Within DFT (r2SCAN), TbOs2P (terbium osmium phosphide) in No. 14 (non-spin-polarized) is found to have a formation energy of -0.4 eV/atom. PbPa2O6 in P-31m was studied in r2SCANh, where its calculated E_gap equals 3.8 eV. Chevrel-phase CuMo3S4 in No. 2 was studied in DFT (r2SCAN), where its shear modulus equals 41 GPa and its Young's modulus equals 106 GPa. NiGaGe in R-3m was studied in DFT (r2SCAN), where its energy relative to competing phases equals 40 meV atom⁻¹ and its total density of states (TDOS) at EF equals 0.32 per eV per atom. epsilon-Bi2O3 was studied in hybrid DFT (HSE06), where its total magnetic moment per atom equals 0.0 μB per atom. Within DFT (r2SCAN), Ba4Cu3Te3 (barium copper telluride) in No. 164 is found to have a shear modulus of 16 GPa and a Young's modulus of 43 GPa. WSi2O7 in No. 90 was studied in DFT (r2SCAN), where its shear modulus equals 45 GPa and its Young's modulus equals 114 GPa. Within DFT (PBEsol), rutile CrO2 in No. 136 is found to have a crystallographic density Dx of 5.01 g cm⁻³, an energy relative to competing phases of -29 meV atom⁻¹ and a total density of states (TDOS) at EF of 0.25 per eV per atom. In the lab, it shows a density of 4.9 g/cm³. Y2AcS4 (yttrium actinium sulfide) in No. 63 was studied in DFT (PBEsol), where its bulk elastic modulus equals 77 GPa. The (101) surface of TiReSi4 in P4/mmm was studied in DFT (r2SCAN), where its surface energy γ equals 1.7 J m⁻². Within DFT (r2SCAN), SrThCu2Ge2N2 in No. 99 is found to have a total magnetic moment per atom of 0.0 μB per atom. Within DFT (r2SCAN), the (0 1 0) face of TiNiH3 (titanium nickel hydride) in No. 63 (remark: on (010), nearest to Ni and Ti) is found to have a DFT-r2SCAN reaction barrier for H2 dissociation starting from the free molecule and clean surface of 0.66 eV, a r2SCAN H2* dissociation barrier of 0.90 eV and an ETS(H2 dissociation, r²SCAN) of 0.66 eV.